DFT results

Calculations on the bond-breaking step RhCl(CO)₂* → Rh(CO)₂* + Cl* on boron-precovered rhodium (211), 10.3 B nm⁻² (surface cell area 1.07 nm²) with harmonic transition-state theory on optB88-vdW//rev-vdW-DF2 (remark: the same calculation in rev-vdW-DF2 missed its lab check on clean surfaces' barriers; it may split as it lands; may be too fast, as any rise to the separated fragments isn't counted) yield a decadic logarithm of the forward rate coefficient in s⁻¹ at 200 °C of 9.1, a decadic logarithm of the forward rate coefficient in s⁻¹ at 300 °C of 9.7 and a decadic logarithm of the forward rate coefficient in s⁻¹ at 400 °C of 10.1. With harmonic transition-state theory on RPBE//rev-vdW-DF2, we obtain for the reaction Ru(Me-amd)2(CO)2* → Ru(CH3NC(CH3)NCH2)(Me-amd)(CO)2* + H* on Al-terminated RuAl(100) precovered with 14.9 Al per nm² (1.61 nm² cell, Me-amd: N,N'-dimethylacetamidinate) (remark: the surface itself rearranges; the layer is metastable; may be too fast, as any rise to the separated fragments isn't counted; the reactant is unbound in this method, so this means little) a decadic logarithm of the forward rate coefficient in s⁻¹ at 200 °C of -1.9, a decadic logarithm of the forward rate coefficient in s⁻¹ at 300 °C of 0.7 and a decadic logarithm of the forward rate coefficient in s⁻¹ at 400 °C of 2.5. With harmonic transition-state theory on rev-vdW-DF2, we obtain for *Mo(CH₂CHCHCH₂)₃ → *Mo(CH₂CHCHCH₂)₂(CH₂CHCCH₂) + *H on CH₂CHCHCH₂*-precovered Mo(110), 1.7 CH₂CHCHCH₂* nm⁻² (surface cell area 1.75 nm²) (remark: this method missed its lab check on clean surfaces' barriers; may be too fast, as any rise to the separated fragments isn't counted) a decadic logarithm of the forward rate coefficient in s⁻¹ at 200 °C of 6.9, a decadic logarithm of the forward rate coefficient in s⁻¹ at 300 °C of 7.9 and a decadic logarithm of the forward rate coefficient in s⁻¹ at 400 °C of 8.7. With harmonic transition-state theory on RPBE//rev-vdW-DF2, we obtain for the reaction Zn(C2H5)2* → Zn(C2H5)* + C2H5* on Ru(0001) precovered with 3.1 Me-amd per nm² (1.59 nm² cell, Me-amd: N,N'-dimethylacetamidinate) (remark: may be too fast, as any rise to the separated fragments isn't counted; the reactant is unbound in this method, so this means little) a decadic logarithm of the forward rate coefficient in s⁻¹ at 200 °C of 7.9, a decadic logarithm of the forward rate coefficient in s⁻¹ at 300 °C of 8.5 and a decadic logarithm of the forward rate coefficient in s⁻¹ at 400 °C of 9.0. Calculations on the reaction RhCl(CO)2* → RhCl(CO)* + CO* on Si-terminated MnP-type RhSi(011) (axes b < a < c) precovered with 3.8 N(CH3)2 per nm² (surface cell area 1.58 nm²) with harmonic transition-state theory on optB88-vdW//rev-vdW-DF2 (remark: the same calculation in rev-vdW-DF2 missed its lab check on clean surfaces' barriers; may be too fast, as any rise to the separated fragments isn't counted) yield a decadic logarithm of the forward rate coefficient in s⁻¹ at 200 °C of 2.9, a decadic logarithm of the forward rate coefficient in s⁻¹ at 300 °C of 4.7, a decadic logarithm of the forward rate coefficient in s⁻¹ at 400 °C of 6.0 and a log10 of the reactive uptake coefficient at 300 °C, excluding site blocking by the layer of 0.0. Calculations on the reaction Co(iPr-amd)2* → Co(CH3CH(CH3)NC(CH2)NCH(CH3)CH3)(iPr-amd)* + H* on Si-terminated CoSi2(111) precovered with 0.7 iPr-amd per nm² (1.49 nm² cell, iPr-amd: N,N'-diisopropylacetamidinate) with harmonic transition-state theory on optB88-vdW//rev-vdW-DF2 (remark: the same calculation in rev-vdW-DF2 missed its lab check on clean surfaces' barriers; the barrier may be far too high, as the path may not begin at the reactant's lowest pose; may be too fast, as any rise to the separated fragments isn't counted) yield a decadic logarithm of the forward rate coefficient in s⁻¹ at 200 °C of 2.4, a decadic logarithm of the forward rate coefficient in s⁻¹ at 300 °C of 5.1, a decadic logarithm of the forward rate coefficient in s⁻¹ at 400 °C of 7.0 and a log10 of the reactive uptake coefficient at 300 °C, excluding site blocking by the layer of -2.7. With harmonic transition-state theory on RPBE//rev-vdW-DF2, we obtain for CH₂* → CH* + H* on D0₂₃-ZrAl₃(110), Al-terminated a decadic logarithm of the forward rate coefficient in s⁻¹ at 200 °C of 0.1, a decadic logarithm of the forward rate coefficient in s⁻¹ at 300 °C of 2.4, a decadic logarithm of the forward rate coefficient in s⁻¹ at 400 °C of 4.0 and a log10 of the backward rate constant in site⁻¹ s⁻¹ at 300 °C and unit coverages of 6.1. With harmonic transition-state theory on RPBE//rev-vdW-DF2, we obtain for the reaction Mo(cyclo[CCHCHCHCH])* → Mo* + cyclo[CCHCHCHCH]* on Mo/N-terminated β-Mo2N(001) (remark: DFT didn't follow the whole path) a decadic logarithm of the forward rate coefficient in s⁻¹ at 200 °C of -1.1, a decadic logarithm of the forward rate coefficient in s⁻¹ at 300 °C of 1.5, a decadic logarithm of the forward rate coefficient in s⁻¹ at 400 °C of 3.4 and a log10 of the backward rate constant in site⁻¹ s⁻¹ at 300 °C and unit coverages of 9.5. Calculations on the reaction Me-amd* → CH3CNCH3* + CH3N* on Al-terminated NiAl(100) (Me-amd: N,N'-dimethylacetamidinate) with harmonic transition-state theory on rev-vdW-DF2 (remark: this method missed its lab check on barriers) yield a decadic logarithm of the forward rate coefficient in s⁻¹ at 200 °C of 10.9, a decadic logarithm of the forward rate coefficient in s⁻¹ at 300 °C of 11.4, a decadic logarithm of the forward rate coefficient in s⁻¹ at 400 °C of 11.7 and a log10 of the backward rate constant in site⁻¹ s⁻¹ at 300 °C and unit coverages of 7.9. Calculations on the bond-breaking step NH₃* → NH₂* + H* on oxygen-precovered iridium (111), 9.7 O nm⁻² (surface cell area 1.03 nm²) with harmonic transition-state theory on r²SCAN+rVV10//rev-vdW-DF2 (remark: the same calculation in rev-vdW-DF2 missed its lab check on clean surfaces' barriers; the layer rearranges into a higher form than its reference, and a lower one may exist; the barrier may be too high, as the path starts above the reactants' lowest state; the search may have missed a lower arrangement of the layer) yield a decadic logarithm of the forward rate coefficient in s⁻¹ at 200 °C of -6.0, a decadic logarithm of the forward rate coefficient in s⁻¹ at 300 °C of -2.7, a decadic logarithm of the forward rate coefficient in s⁻¹ at 400 °C of -0.4 and a log10 of the backward rate constant in site⁻¹ s⁻¹ at 300 °C and unit coverages of 9.4. With harmonic transition-state theory on r²SCAN+rVV10//rev-vdW-DF2, we obtain for the reaction SiI3OC(CH3)(CHC(CH3)(O))* → acac* + SiI3* on Ni/Si-terminated NiSi(010) (axes b < a < c) (acac: acetylacetonate) (remark: the same calculation in rev-vdW-DF2 missed its lab check on barriers; a lower, chelated state may have been missed; it probably has a faster way to split; only an estimate, as no saddle converged) a decadic logarithm of the forward rate coefficient in s⁻¹ at 200 °C of 8.6, a decadic logarithm of the forward rate coefficient in s⁻¹ at 300 °C of 9.4 and a decadic logarithm of the forward rate coefficient in s⁻¹ at 400 °C of 10.1. With harmonic transition-state theory on rev-vdW-DF2, we obtain for surface decomposition of SiFI₃* to SiFI₂* + I* on the Si termination of Mo₅Si₃(110) (remark: this method missed its lab check on barriers) a decadic logarithm of the forward rate coefficient in s⁻¹ at 200 °C of 10.8, a decadic logarithm of the forward rate coefficient in s⁻¹ at 300 °C of 11.1, a decadic logarithm of the forward rate coefficient in s⁻¹ at 400 °C of 11.3, a log10 of the backward rate constant in site⁻¹ s⁻¹ at 300 °C and unit coverages of -7.2 and a log10 of the reactive sticking coefficient at 300 °C of -0.1. With harmonic transition-state theory on RPBE//rev-vdW-DF2, we obtain for the CH₃CCH* → CH₃CC* + H* step on the (101) face of Al/Cu-terminated θ-CuAl₂ a decadic logarithm of the forward rate coefficient in s⁻¹ at 200 °C of -4.0, a decadic logarithm of the forward rate coefficient in s⁻¹ at 300 °C of -0.9, a decadic logarithm of the forward rate coefficient in s⁻¹ at 400 °C of 1.2, a log10 of the backward rate constant in site⁻¹ s⁻¹ at 300 °C and unit coverages of 6.2 and a log10 of the reactive sticking coefficient at 300 °C of -8.1. Calculations on the reaction SiH2Cl2* → SiH2Cl* + Cl* on Si-terminated C54-TiSi2(111) precovered with 15.4 F per nm² (1.36 nm² cell) with harmonic transition-state theory on rev-vdW-DF2 (remark: this method missed its lab check on clean surfaces' barriers; the surface itself rearranges; the layer rearranges into a lower form than its reference; the layer has a lower arrangement that the search missed; counts from the reactant's rearranged layer; may include a further rebuilding of the surface) yield a decadic logarithm of the forward rate coefficient in s⁻¹ at 200 °C of -5.6, a decadic logarithm of the forward rate coefficient in s⁻¹ at 300 °C of -2.7 and a decadic logarithm of the forward rate coefficient in s⁻¹ at 400 °C of -0.6. Calculations on the reaction AlH3(N(CH3)3)* → AlH3* + N(CH3)3* on Al-terminated Al3Ti(110) precovered with 6.4 I per nm² (1.4 nm² cell) with harmonic transition-state theory on r²SCAN+rVV10//rev-vdW-DF2 (remark: the same calculation in rev-vdW-DF2 missed its lab check on clean surfaces' barriers; an adsorbed state may be short-lived; the layer has a lower arrangement that the search missed; only an estimate, as no saddle converged; may be too fast, as any rise to the separated fragments isn't counted) yield a decadic logarithm of the forward rate coefficient in s⁻¹ at 200 °C of 3.9, a decadic logarithm of the forward rate coefficient in s⁻¹ at 300 °C of 5.8 and a decadic logarithm of the forward rate coefficient in s⁻¹ at 400 °C of 7.1. Calculations on the reaction H2* + Cl* → HCl* + H* on Si-terminated TaSi2(10-12) precovered with 9.2 Cl per nm² (1.53 nm² cell) with harmonic transition-state theory on r²SCAN+rVV10//rev-vdW-DF2 (remark: the same calculation in rev-vdW-DF2 missed its lab check on clean surfaces' barriers; the surface itself rearranges; the layer rearranges into a lower form than its reference; the layer rearranges into a higher form than its reference, and a lower one may exist; an adsorbed state may be short-lived; the layer has a lower arrangement that the search missed; may include a further rebuilding of the surface; the layer is metastable) yield a common logarithm of the rate constant of the forward reaction in s⁻¹ per site, at 200 °C and unit coverages of -2.4, a common logarithm of the rate constant of the forward reaction in s⁻¹ per site, at 300 °C and unit coverages of -0.3 and a common logarithm of the rate constant of the forward reaction in s⁻¹ per site, at 400 °C and unit coverages of 1.1.